DFT results

gas-phase dissociative ionization e⁻ + GaCl(NMe2)2 → Ga(NMe2)2 + Cl⁺ + 2 e⁻ / r²SCAN-D4//ωB97X-D3(BJ) (remark: not checked against measurements) / reaction threshold energy from thermochemistry at 0 K 17.47 eV
oxygen monovacancy in a TiN(111)/Hf₀.₅Zr₀.₅O₂ (orthorhombic)/TiN(111) trilayer containing 5.6 surplus O atoms per nm², orthorhombic Hf₀.₅Zr₀.₅O₂ side of interface 2, 6.2 Å from the outer electrode plane, site with 2 Hf and 1 Zr nearest neighbors, sheet density 6.3×10¹³ cm⁻² / HSE (remark: one site in one model; includes a false magnetism of the electrode; not checked against measurements) / E_f(EF,electrode) relative to molecular O₂ 6.37 eV / ΔE(O at this site → O interstitial inside the metal electrode), negative if downhill 7.46 eV / ΔE_scav for O from this site into a N vacancy already present in the electrode (< 0 favourable) 1.93 eV / energy change on moving this site's O atom to the closer interface (negative if energetically favorable) 2.53 eV